Calculated properties

r2SCAN meta-GGA gives Sc2HfCo3 (P-3m1) a μ_0M_s of 0.16 T and a spin polarisation at the Fermi level of 52 %.

r2SCAN meta-GGA predicts that NaAmPO4 (P3m1) has a μ_0M_s of 0.90 T.

r2SCAN meta-GGA predicts that FeIrPt2 (Cmmm) has a μ_0M_s of 0.88 T and a spin polarisation at the Fermi level of -14 %.

r2SCAN meta-GGA predicts that Sc12ZrIn3 (P4/mmm) has a μ_0M_s of 0.15 T and a spin polarisation at the Fermi level of 46 %.

r2SCAN meta-GGA predicts that Fe5Ni6Cu (Cmmm) has a μ_0M_s of 1.64 T and a spin polarisation at the Fermi level of -55 %.

r²SCAN+U gives K3Np(PO4)2 (P21/m) a μ_0M_s of 0.23 T.

r²SCAN+rVV10 predicts that La7C3I10 (P-1) has a μ_0M_s of 0.006 T and a spin polarisation at the Fermi level of 12 %.

r²SCAN+U predicts that LuCuB5O10 (Ibam) has a μ_0M_s of 0.071 T.

r²SCAN+U gives HgNp(PO4)2 (C2/m) a μ_0M_s of 0.19 T.

r²SCAN+U gives SrLa2Mn2O7 (I4/mmm) a μ_0M_s of 0.60 T and a spin polarisation at the Fermi level of 100 %.

r2SCAN meta-GGA predicts that Mg2Mn3AlS8 (C2/m) has a μ_0M_s of 0.17 T and a spin polarisation at the Fermi level of 39 %.

r²SCAN+rVV10 predicts that In2NpI4Br2 (C2/m) has a μ_0M_s of 0.098 T.

r2SCAN meta-GGA predicts that Fe3Pd4Au (Pmma) has a μ_0M_s of 1.11 T and a spin polarisation at the Fermi level of -53 %.

r²SCAN+U predicts that LiCr(PO4)(OH) (P-1) has a μ_0M_s of 0.41 T.

r²SCAN+U gives Li4Ni3Co3Sn2O16 (Cm) a μ_0M_s of 0.13 T.

r2SCAN meta-GGA gives Pa3NpN7 (Cmcm) a μ_0M_s of 0.075 T.

r2SCAN meta-GGA predicts that uranium oxysulfide (UOS) (P4/nmm) has a μ_0M_s of 0.47 T and a spin polarisation at the Fermi level of 100 %.

r2SCAN meta-GGA gives Sc6Pd7Al16 (Fm-3m) a μ_0M_s of 0.082 T and a spin polarisation at the Fermi level of 12 %.

r2SCAN meta-GGA predicts that MnCo5Ge3 (P63/mcm) has a μ_0M_s of 0.57 T and a spin polarisation at the Fermi level of -10 %.

r2SCAN meta-GGA predicts that SrScMg2 (P4/mmm) has a μ_0M_s of 0.026 T and a spin polarisation at the Fermi level of -9 %.

r2SCAN meta-GGA gives MnAl10 (Fd-3m) a μ_0M_s of 0.13 T and a spin polarisation at the Fermi level of -9 %.

r2SCAN meta-GGA gives CuV2S4 (Fd-3m) a μ_0M_s of 0.29 T and a spin polarisation at the Fermi level of 99 %.

r²SCAN+rVV10 predicts that Na2CuPuCl8 (P-1) has a μ_0M_s of 0.11 T.

r2SCAN meta-GGA gives Zr3Fe8Ga (R3m) a μ_0M_s of 1.03 T and a spin polarisation at the Fermi level of -1 %.

r2SCAN meta-GGA predicts that Co7Ni3 (Amm2) has a μ_0M_s of 1.64 T and a spin polarisation at the Fermi level of -65 %.

r2SCAN meta-GGA gives Ag4Ru6O19 (I23) a μ_0M_s of 0.041 T and a spin polarisation at the Fermi level of -48 %.

r2SCAN meta-GGA predicts that Y3Fe2Ir4 (P-1) has a μ_0M_s of 0.012 T and a spin polarisation at the Fermi level of 9 %.

r2SCAN meta-GGA gives Ba4Sr4Cu7CoO24 (Cm) a μ_0M_s of 0.041 T and a spin polarisation at the Fermi level of -31 %.

r²SCAN+rVV10 gives CuC10N2H8Br4 (P-1) a μ_0M_s of 0.034 T.

r2SCAN meta-GGA gives NaEuAs2O7 (C2) a μ_0M_s of 0.43 T.

r2SCAN meta-GGA gives Ti6CrFe5 (Immm) a μ_0M_s of 0.30 T and a spin polarisation at the Fermi level of -4 %.

r2SCAN meta-GGA predicts that Mn7AuN2 (P4/mmm) has a μ_0M_s of 1.54 T and a spin polarisation at the Fermi level of -19 %.